Simulation summary

1. W(110)-(2×1)-O (0.5 ML, threefold hollow sites), MoO2Cl2 adsorbed on a full inhibitor layer of (dimethylamino)trimethylsilane (bound by SiMe3(NMe2) → SiC3H9* + C2H6N*; 1.2 per nm²), less one molecule per cell,, simulation cell cross-section 1.70 nm²: rev-vdW-DF2//r2SCAN+rVV10 (remark: not checked against measurements) molecular adsorption energy (negative if bound) -1.87 eV
2. amorphous SiO$_2$ with 4.1 OH/nm², RuO4 adsorbed on a full inhibitor layer of (dimethylamino)dimethyl(octyl)silane (bound by SiMe2(nOct)(NMe2) + H* → SiC10H23* + C2H7N; 2.8 per nm²), less one molecule per cell,, simulation cell cross-section 1.45 nm²: optB88-vdW//r2SCAN+rVV10 (remark: not checked against measurements; a better pose may have been missed; one patch of a glass that a learned potential made; the reference layer relaxed to a lower form; the slab has a lower form) molecular adsorption energy (negative if bound) -0.57 eV
3. amorphous HfO$_2$ with 6.7 OH/nm², H2O adsorbed on a full inhibitor layer of 1-hexyne (bound by BuCCH + OH* → C6H9* + H2O; 5.0 per nm²), simulation cell cross-section 1.19 nm²: r2SCAN+rVV10 (remark: this method missed its lab check on layers' densities and losses; one patch of a glass that a learned potential made; the reference surface relaxed to a lower form) molecular adsorption energy (negative if bound) -0.91 eV
4. Si0.5Ge0.5(100), with OH on each dimer's Si and H on its Ge, on alternate sides of the row, tetrakis(dimethylamido)hafnium adsorbed on a full inhibitor layer of (dimethylamino)trimethylsilane (bound by SiMe3(NMe2) + H* → SiC3H9* + C2H7N; 3.3 per nm²), 1.22 nm² cell: rev-vdW-DF2//r2SCAN+rVV10 (remark: not checked against measurements; one random arrangement of the alloy) molecular adsorption energy (negative if bound) -0.51 eV
5. amorphous Si$_3$N$_4$ with 4.3 × 10¹⁴ F/cm² and 4.3 × 10¹⁴ NH/cm², methoxo(methyl)bis(methylcyclopentadienyl)hafnium adsorbed, simulation cell cross-section 1.16 nm²: HSE06-D3(BJ)//r2SCAN+rVV10 (remark: not checked against measurements; one patch of a glass that a learned potential made; the slab has a lower form) molecular adsorption energy (negative if bound) -1.18 eV
6. clean TiN(100) surface, bis(ethylcyclopentadienyl)manganese adsorbed, simulation cell cross-section 1.16 nm²: optB88-vdW//r2SCAN+rVV10 (remark: not checked against measurements; crowded by its periodic images; the adsorbed molecule has a nearly broken bond; the gas's spin state is unsure) molecular adsorption energy (negative if bound) -2.03 eV
7. amorphous Al$_2$O$_3$ with 7.2 OH/nm², MoO2Cl2 adsorbed on a full inhibitor layer of pinacolborane (bound by HBpin + H* → BC6H12O2* + H2; 2.7 per nm²), simulation cell cross-section 1.11 nm²: r2SCAN+rVV10 (remark: not checked against measurements; one patch of a glass that a learned potential made; the slab has a lower form) molecular adsorption energy (negative if bound) -0.61 eV
8. amorphous Ta$_2$O$_5$ with 4.7 OH/nm², tetrakis(dimethylamido)hafnium adsorbed on a full inhibitor layer of bis(dimethylamino)dimethylsilane (bound by SiMe2(NMe2)2 + H* → SiC4H12N* + C2H7N; 3.1 per nm²), simulation cell cross-section 1.27 nm²: r2SCAN+rVV10 (remark: not checked against measurements; one patch of a glass that a learned potential made; the slab has a lower form) molecular adsorption energy (negative if bound) -0.72 eV
9. bare Cu(111) slab, (ethylcyclopentadienyl)(pyrrolyl)ruthenium adsorbed on a full inhibitor layer of aniline (bound by aniline → C6H6N* + ½ H2; 5.4 per nm²), less one molecule per cell,, simulation cell cross-section 1.48 nm²: rev-vdW-DF2//r2SCAN+rVV10 (remark: not checked against measurements) molecular adsorption energy (negative if bound) -0.53 eV
10. wurtzite CoO(0001) with 5.7 bridging OH per nm² (a model of cobalt's native oxide), Hf(NO3)4 adsorbed, 1.40 nm² cell: r2SCAN+rVV10 (remark: not checked against measurements; includes a rearrangement of the surface; the adsorbed molecule has a nearly broken bond) molecular adsorption energy (negative if bound) -2.87 eV
11. bare C54 TiSi$_2$(001) surface, HfCl4 adsorbed on a full inhibitor layer of pyridine (bound by pyridine → C5H4N* + H*; 3.8 per nm²), less one molecule per cell,, simulation cell cross-section 1.57 nm²: optB88-vdW//r2SCAN+rVV10 (remark: not checked against measurements; includes a rearrangement of the surface; the slab has a lower form) molecular adsorption energy (negative if bound) -2.07 eV
12. bare Mo(110) slab, MoF6 adsorbed on a full inhibitor layer of trimethoxy(propyl)silane (bound by Si(nPr)(OMe)3 → SiC5H13O2* + CH2O* + ½ H2; 2.0 per nm²), simulation cell cross-section 1.54 nm²: r2SCAN+rVV10 (remark: not checked against measurements; it binds more strongly between the inhibitors; the adsorbed precursor is ionized, so this holds only at about one per cell) molecular adsorption energy (negative if bound) -2.12 eV
13. hydroxylated m-ZrO$_2$(-111) surface (bridging OH density 4.5 nm⁻²) with the adsorbed O-MoOF$_3$* formed by O-H* + MoOF$_4$ → O-MoOF$_3$* + HF, H2 adsorbed, simulation cell cross-section 1.33 nm²: rev-vdW-DF2//r2SCAN+rVV10 (remark: not checked against measurements; includes a rearrangement of the surface) molecular adsorption energy (negative if bound) -0.09 eV
14. bare Ru(0001) slab, tricarbonyl(trimethylenemethane)ruthenium adsorbed on a full inhibitor layer of octylphosphonic acid (bound by OctPO3H2 → PC8H18O3* + ½ H2; 5.7 per nm²), less one molecule per cell,, simulation cell cross-section 1.57 nm²: rev-vdW-DF2//r2SCAN+rVV10 (remark: not checked against measurements; the reference layer relaxed to a lower form) molecular adsorption energy (negative if bound) -0.55 eV
15. a-WO$_3$ with 4.1 OH/nm² (W native oxide model), H2O adsorbed on a full inhibitor layer of butylphosphonic acid (bound by BuPO3H2 + OH* → PC4H10O3* + H2O; 1.4 per nm²), simulation cell cross-section 1.46 nm²: rev-vdW-DF2//r2SCAN+rVV10 (remark: r2SCAN+rVV10 missed its lab check on layers' densities and losses; one patch of a glass that a learned potential made) molecular adsorption energy (negative if bound) -0.59 eV
16. disordered RuO$_2$ on Ru(0001) with an OH density of 3.8 nm⁻² (ruthenium native-oxide model), dichlorobis(cyclopentadienyl)hafnium adsorbed, simulation cell cross-section 1.57 nm²: optB88-vdW//r2SCAN+rVV10 (remark: not checked against measurements; includes a rearrangement of the surface; its electronic state is in doubt; one patch of a glass that a learned potential made) molecular adsorption energy (negative if bound) -1.52 eV